DFT results

G0W0 from r2SCAN, with the vacuum from r2SCAN run on zinc-blende Ge0.5Si0.5(1 1 0) slab finished: G0W0 electron affinity = 4.35 eV, ionisation potential of the most stable crystal face from one-shot GW = 5.60 eV
r2SCAN meta-GGA run on Sc2Si (Pnma) finished: shear modulus of elasticity = 50 GPa, Young's modulus = 125 GPa
the study of doping limits (r2SCAN, against HSE06's band edges) run on ordered Mg0.5Hg0.5O (R-3m) finished: E_CBM − E_pin for n-type doping = -0.50 eV, VBM-referenced Fermi energy at the hole-doping limit = -0.07 eV
r2SCAN+D4 run on Al2Te4O11 (P1) finished: formation enthalpy = -1.7 eV atom⁻¹
DD-r2SCANH with spin-orbit coupling run on PbZnB2O5 (C2) finished: DD-r2SCANH minimum direct gap minus fundamental gap = 0.28 eV
r2SCAN meta-GGA run on MgRu2O6 (P-31m) finished: density = 5.44 g/cm³, E_hull (compound itself excluded from the hull) = 50 meV atom⁻¹, cohesive energy = 4.96 eV atom⁻¹
r2SCAN+rVV10 run on Ac4GeTe3 (Cmmm) finished: bulk modulus B_0 = 55 GPa
r2SCAN meta-GGA run on MgPdAl (P63/mmc), (11-24) surface (remark: perhaps lowered by a distortion) finished: γ_surf = 1.1 J/m^2
r2SCAN+rVV10 run on RbTaI6 (R-3) finished: magnetic moment = 0.0 μB/atom
r2SCAN+rVV10 run on CrB-type HfPt(1 1 1) slab finished: electron work function = 4.2 eV
r2SCAN+U run on FePdF6(01-12) slab (R-3) finished: ionization potential (IP) = 8.2 eV
r2SCAN meta-GGA run on Hf3N (R-3c), lithium interstitial finished: binding energy for single-Li insertion = -2.31 eV, intercalation voltage for one added Li atom = -2.31 V, relaxation volume of one Li interstitial = 11.8 Å³, total magnetic moment of the cell with one extra Li atom relative to the pristine cell = 0.00 Bohr magnetons
r2SCAN+rVV10 run on Rh4SnSb3 (Pm) finished: density = 10.16 g/cm³, E_hull (compound itself excluded from the hull) = -10 meV atom⁻¹, cohesive energy = 4.96 eV atom⁻¹, N(E_F) = 0.39 per eV per atom
r2SCAN meta-GGA run on Zr3WN6 (R3) finished: magnetic moment = 0.0 μB/atom
HSE06 hybrid DFT run on In24TaV7O56 (Fmm2) finished: computed bandgap energy = 2.9 eV
r2SCAN+U run on BiNiO(AsO4) (P-1), neutral vacant oxygen site, O-rich finished: formation energy = 2.7 eV